{"formula": "cubic Y2O3", "sg": "Ia-3", "case": "Mg on Y's site, on the 24d site with 6 O neighbours at a mean 2.28 Å", "xc": "DD-RSH-CAM", "closest magnesium–oxygen distance, charge state 0 [Å]": 2.02, "off-center displacement of Mg (charge state 0) [Å]": 0.23, "closest magnesium–oxygen distance, charge state -1 [Å]": 2.18, "off-center displacement of Mg (charge state -1) [Å]": 0.03}
{"formula": "alpha-quartz SiO2", "sg": "P3221", "case": "interstitial Mg", "xc": "r2SCAN meta-GGA", "closest magnesium–oxygen distance, charge state +2 [Å]": 2.01, "closest magnesium–oxygen distance, charge state 0 [Å]": 1.83}
{"formula": "macedonite (lead(II) titanate)", "case": "Mgᵢ center", "xc": "r2SCAN meta-GGA", "closest magnesium–oxygen distance, charge state +2 [Å]": 1.93, "closest magnesium–oxygen distance, charge state +1 [Å]": 1.92}
{"formula": "cubic diindium trioxide", "case": "Mg_In center, Wyckoff 24d, CN = 6 (O), d_avg = 2.19 Å", "xc": "DD-RSH-CAM", "remark": "this charge state isn't settled", "closest magnesium–oxygen distance, charge state +3 [Å]": 1.96, "off-center displacement of Mg (charge state +3) [Å]": 0.47, "closest magnesium–oxygen distance, charge state +2 [Å]": 2.05, "off-center displacement of Mg (charge state +2) [Å]": 0.22, "closest magnesium–oxygen distance, charge state +1 [Å]": 2.07, "off-center displacement of Mg (charge state +1) [Å]": 0.22}
{"formula": "hafnium zirconate (HfZrO₄)", "sg": "P-1", "case": "Mg_Hf center, ordered alloy", "xc": "r2SCAN meta-GGA", "remark": "this charge state isn't settled", "closest magnesium–oxygen distance, charge state +1 [Å]": 2.05, "off-center displacement of Mg (charge state +1) [Å]": 0.36}